DFT results

Within r2SCAN, AgSnInSe3(1 1 0) surface [Cmcm, orthorhombic] (11.3 Å thick film) is found to have an electron affinity of 4.8 eV.
Within HISS, neutral Cu on the S site (next to 3 Cu and 1 Zr) in a sheet of Cu2ZrS3 (36 atoms per supercell) (remark: doubtful) is found to have an electron affinity of 4.1 eV.